Calculated properties

| Formula | Symmetry | Functional | Result |
|---|---|---|---|
| monoclinic Ca2Cu3Ga2 | C2/m, no. 12 | DFT (r2SCAN) | elastic constant C46 4.2 GPa |
| orthorhombic Al4SnTe7 | Pmn2_1, no. 31 | r2SCAN+rVV10 | elastic constant C44 10.6 GPa; elastic constant C55 11.1 GPa; elastic constant C66 10.0 GPa |
| monoclinic Sr3Ti2VO9 | C2/m, no. 12 | r2SCAN+U | elastic constant C46 -0.8 GPa |
| monoclinic Sr3Pd2Zn4 | C2/m, no. 12 | DFT (r2SCAN) | elastic constant C46 -3.2 GPa |